First-principles data

Sc2ZnSnO6 in R3, +2% uniaxial strain along [0001]; r²SCAN; lowest optical phonon frequency at Γ (imaginary shown as negative) 100.5 1/cm; average electronic part of the relative permittivity 4.290; n_∞ (orientational average) 2.071; linear birefringence (e-ray index minus o-ray index) -0.032
tetragonal NiRh2 in I4/mmm; GGA-PBEsol; lowest optical phonon frequency at Γ (imaginary shown as negative) 159.5 1/cm; ρ_ph(300 K) in the ab plane 8.258 μΩ-cm; e-ph resistivity at room temperature (I ∥ c) 7.915 μΩ-cm; λ_ep 0.398; electron mean free path at room temperature 5.165 nm
zinc-blende HgSe, (110) plane strained biaxially by +2%; Stillinger-Weber (force field); lowest optical phonon frequency at Γ (imaginary shown as negative) 210.5 1/cm
Cs2KZrOH5 in I4mm, +1% uniaxial strain along [100]; r²SCAN; lowest optical phonon frequency at Γ (imaginary shown as negative) 54.27 1/cm; average electronic part of the relative permittivity 2.987; n_∞ (orientational average) 1.728
rhombohedral HgMg4STe4 in R3m; r²SCAN; lowest optical phonon frequency at Γ (imaginary shown as negative) 19.54 1/cm
beta-O3Te, +1.5% uniaxial deformation along [0001]; r²SCAN; lowest optical phonon frequency at Γ (imaginary shown as negative) 225.0 1/cm; direction-averaged lattice contribution to the thermal conductivity at room temperature 59.22 W/m-K; lattice thermal conductivity κ_⊥ (normal to c) at room temperature 49.78 W/m-K; c-axis lattice thermal conductivity at room temperature 78.09 W/m-K; directionally averaged lattice thermal conductivity at room temperature without isotope scattering 61.50 W/m-K
MgGeSb2O8 in C2/m; MACE-MPA-0+D3(BJ) (machine-learned potential); lowest optical phonon frequency at Γ (imaginary shown as negative) 96.48 1/cm
triclinic Au2BaSeSiTe3 in P1, -0.8% uniaxial deformation along [100]; HSE06; lowest optical phonon frequency at Γ (imaginary shown as negative) 22.98 1/cm